an O vacancy holding one H in amorphous In-Ga-Zn oxide (In:Ga:Zn = 2:3:1), mean over sites, Fermi level at the conduction band minimum, against ½O2 and ½H2 by DD-PBE0 (remark: a learned potential made the glass; not checked against measurements; some of its traps are shallow in r2SCAN, and may ionise in a larger cell) => energy required to form the defect in charge state -1 4.09 eV
cyclo[C(CCO)CCHCHCH](ads) on Rh(211) by RPBE//rev-vdW-DF2 (remark: the same calculation in rev-vdW-DF2 missed its lab check) => reaction energy to form it from the gases H2O, CH4 and H2 10.20 eV
Ni(cyclo[CCHCHCHCH])(CH2CHCH2) adsorbed on Ni-terminated δ-Ni2Si(100) (axes b < a < c) by rev-vdW-DF2 (remark: this method missed its lab check) => formation energy relative to Ni(s), CH4(g) and H2(g) 7.00 eV
amorphous In-Ga-O (In:Ga = 2:1) containing one interstitial O2 molecule, at a site beside a void where it rests at charge 0 as a triplet O2 molecule, with O bonded to no metal, and O bonded to no metal, Fermi level at the conduction band minimum, against O2 gas by HISS (remark: a learned potential made the glass; not checked against measurements, and a related check on crystals missed; without dispersion; one site in one model) => energy required to form the defect in charge state 0 0.82 eV, energy required to form the defect in charge state -1 -0.05 eV, energy required to form the defect in charge state -2 -0.04 eV
CH3C(O)NCH/Ru(10-15) adsorption system by optB88-vdW//rev-vdW-DF2 (remark: the same calculation in rev-vdW-DF2 missed its lab check) => formation energy relative to CH4(g), NH3(g), H2O(g) and H2(g) 2.27 eV
CH2CH adsorbed on Si-terminated CoSi2(111) by RPBE//rev-vdW-DF2 (remark: the same calculation in rev-vdW-DF2 missed its lab check) => ΔE_form (ref. CH4(g) and H2(g)) 2.45 eV
V_O in a-In-Ga-O (In:Ga = 1:1), mean over 10 sites with 1 In + 2 Ga around the O site, Fermi level at the conduction band minimum, against ½O2 by HSE06 (remark: a learned potential made the glass; not checked against measurements) => energy required to form the defect in charge state +2 2.88 eV
CH3CH2CH2CH2 surface species on an Al3Ti(110) slab with aluminum termination by optB88-vdW//rev-vdW-DF2 (remark: the same calculation in rev-vdW-DF2 missed its lab check) => ΔE_form (ref. CH4(g) and H2(g)) 2.20 eV
O vacancy in a-InGaZnO4 (quench rate 270 K/ps), mean over sites, Fermi level at the conduction band minimum, against ½O2 by HSE06 (relaxed in HSE06) (remark: a learned potential made the glass; not checked against measurements; some of its traps are shallow in r2SCAN, and may ionise in a larger cell) => energy required to form the defect in charge state 0 3.46 eV
V_OH defect (one H inside an O vacancy) in a-In-Ga-Zn-O with In:Ga:Zn = 1:4:1, mean over sites, Fermi level at the conduction band minimum, against ½O2 and ½H2 by HISS (remark: a learned potential made the glass; not checked against measurements; some of its traps are shallow in r2SCAN, and may ionise in a larger cell) => energy required to form the defect in charge state -1 4.68 eV
Mo(N(CH3)2)N adsorbed on Mo/N-terminated β-Mo2N(001) by rev-vdW-DF2 (remark: this method missed its lab check) => formation energy (reference phases: Mo(s), CH4(g), NH3(g), H2(g)) 1.37 eV
an O vacancy near the interface of amorphous HfO2 on amorphous In2O3, 2.4 Å into the amorphous In2O3 from interface 1, at a site bonded to 4 In, Fermi level at the VBM of amorphous In2O3, against O2 molecules by HSE06 (remark: one site in one model; not converged with the cell's size; a lower structure may be missing; not checked against measurements) => formation energy of the +2 charge state -2.24 eV
Cl interstitial in amorphous Ga-Zn-O (Ga:Zn = 1:2), at a site where it rests at charge -1 as a chloride ion, with Cl bonded to Zn at 2.23 Å, Zn at 2.55 Å, Zn at 2.76 Å, Zn at 2.85 Å, Fermi level at the conduction band minimum, against ½Cl2 by HSE06 (relaxed in HSE06) (remark: a learned potential made the glass; not checked against measurements; one site in one model) => energy required to form the defect in charge state -1 -0.47 eV
SiF surface species on a Mo3Si(110) slab with silicon termination by optB88-vdW//rev-vdW-DF2 (remark: the same calculation in rev-vdW-DF2 missed its lab check) => reaction energy to form it from the gases HF, SiH4 and H2 -1.63 eV
interstitial O in amorphous In-Ga oxide (In:Ga = 3:1), at a site where it rests at charge 0 as a peroxide ion, with O bonded to In at 2.11 Å, In at 2.13 Å, and O bonded to In at 2.12 Å, Ga at 2.14 Å, Fermi level at the conduction band minimum, against ½O2 by r²SCAN (remark: a learned potential made the glass; not checked against measurements, and a related check on crystals missed; a single hole may be bound too weakly; one site in one model) => energy required to form the defect in charge state -1 0.61 eV
CH2OH/Pt(111) adsorption system by RPBE//rev-vdW-DF2 (remark: the same calculation in rev-vdW-DF2 missed its lab check) => reaction energy to form it from the gases CH4, H2O and H2 1.50 eV
interstitial N2 molecule in a-InGaZnO of composition In:Ga:Zn = 3:2:1, at a site beside a void where it rests at charge 0 as an N2 molecule, with N bonded to no metal, and N bonded to In at 2.49 Å, Fermi level at the conduction band minimum, against N2 gas by HISS (remark: a learned potential made the glass; not checked against measurements; without dispersion; one site in one model) => energy required to form the defect in charge state 0 1.90 eV
COOH adsorbed on Al3Sc(111) exposing both Al and Sc atoms by rev-vdW-DF2 (remark: this method missed its lab check) => reaction energy to form it from the gases H2O, CH4 and H2 1.18 eV
N(CH3)2 adsorbed on TiN(100) exposing both N and Ti atoms by optB88-vdW//rev-vdW-DF2 (remark: the same calculation in rev-vdW-DF2 missed its lab check) => reaction energy to form it from the gases CH4, NH3 and H2 1.10 eV
Mo(OH)Cl4/Mo(111) adsorption system by RPBE//rev-vdW-DF2 (remark: the same calculation in rev-vdW-DF2 missed its lab check; some starts fell apart, so it may be short-lived) => formation energy (reference phases: Mo(s), HCl(g), H2O(g), H2(g)) -5.31 eV
AlH/Co(0001) adsorption system by r²SCAN+rVV10//rev-vdW-DF2 (remark: the same calculation in rev-vdW-DF2 missed its lab check) => reaction energy for formation from Al(s) and H2(g) -0.69 eV
nitrogen incorporated in place of oxygen in an amorphous In-Zn-O network (In-to-Zn ratio of 1 to 5), at an O site originally bonded to Zn at 1.94 Å, In at 2.09 Å, In at 2.25 Å, Fermi level at the conduction band minimum, against ½N2 and ½O2 by HSE06 (remark: a learned potential made the glass; not checked against measurements, and a related check on crystals missed; a single hole may be bound too weakly; one site in one model; may include the glass's own relaxation) => energy required to form the defect in charge state 0 4.63 eV
interstitial hydrogen near the interface between amorphous Al2O3 and the underlying amorphous InGaZn4O7, 6.9 Å into the amorphous InGaZn4O7 from interface 2, bonded to 1 O at charge +1, bonded to 1 In + 1 Zn at charge -1, Fermi level at the VBM of amorphous InGaZn4O7, against H2 molecules by r²SCAN (remark: one site in one model; not checked against measurements) => formation energy of the -1 charge state 1.88 eV
NiCl* on Al/Ni-terminated NiAl(110) precovered with 7.5 AlCl/nm², 0.94 nm² cell by r²SCAN+rVV10//rev-vdW-DF2 (remark: the same calculation in rev-vdW-DF2 missed its lab check on clean surfaces; the layer rearranges into a higher form than its reference, and a lower one may exist) => formation energy relative to Ni(s), HCl(g) and H2(g) 0.25 eV, adsorption energy relative to that on the clean surface (positive = destabilized) 0.64 eV
SiH2Cl adsorbed on Si-terminated tetragonal MoSi2(112) precovered with 4.0 N(CH3)2 per nm², 1.24 nm² cell by rev-vdW-DF2 (remark: this method missed its lab check on clean surfaces) => reaction energy to form it from the gases SiH4, HCl and H2 -1.21 eV
IrH(CO)3/Ir(111) adsorption system by r²SCAN+rVV10//rev-vdW-DF2 (remark: the same calculation in rev-vdW-DF2 missed its lab check) => formation energy (reference phases: Ir(s), CH4(g), H2O(g), H2(g)) 3.75 eV
SiClF adsorbed on CoSi(100) exposing both Co and Si atoms by RPBE//rev-vdW-DF2 (remark: the same calculation in rev-vdW-DF2 missed its lab check) => formation energy relative to HF(g), SiH4(g), HCl(g) and H2(g) -1.98 eV
peroxide O-O dimer (self-trapped holes, defect charge +2) in amorphous In-Zn-O (1:1 In:Zn), on atoms within a few Å of an O site at the top of the valence band, originally bonded to Zn at 1.97 Å, Zn at 2.05 Å, In at 2.15 Å, In at 2.19 Å, Fermi level at the conduction band minimum, against the perfect film by HISS (remark: a learned potential made the glass; not checked against measurements, and a related check on crystals missed; one site in one model; includes a lasting rearrangement of the glass) => energy required to form the defect in charge state +2 2.87 eV
Ti(CH3NCH2)(N(CH3)2)3 adsorbed on Si-terminated TiSi(210) (axes b < c < a) by r²SCAN+rVV10//rev-vdW-DF2 (remark: the same calculation in rev-vdW-DF2 missed its lab check) => formation energy (reference phases: Ti(s), CH4(g), NH3(g), H2(g)) 4.95 eV
CH2OH/PtSi(011), Si-terminated, axes b < a < c by optB88-vdW//rev-vdW-DF2 (remark: the same calculation in rev-vdW-DF2 missed its lab check) => reaction energy to form it from the gases CH4, H2O and H2 0.48 eV
nitrogen incorporated in place of oxygen in an amorphous In-Zn-O network (In-to-Zn ratio of 1 to 3), at an O site originally bonded to Zn at 1.92 Å, Zn at 1.96 Å, Zn at 1.99 Å, Zn at 2.02 Å, Fermi level at the conduction band minimum, against ½N2 and ½O2 by r²SCAN (remark: a learned potential made the glass; not checked against measurements, and a related check on crystals missed; one site in one model; in a larger cell the conduction band may take its electrons) => energy required to form the defect in charge state -1 4.55 eV
one added water molecule (whole or as two hydroxyls) in amorphous In-Ga oxide (In:Ga = 1:5), at a site beside a void where it rests at charge 0 as two hydroxyls, with O bonded to Ga at 1.89 Å, In at 2.20 Å, Ga at 2.26 Å, and O bonded to Ga at 1.93 Å, Ga at 1.94 Å, Fermi level at the conduction band minimum, against water vapour by DD-PBE0 (remark: a learned potential made the glass; not checked against measurements, and a related check on crystals missed; without dispersion; one site in one model) => energy required to form the defect in charge state 0 -0.82 eV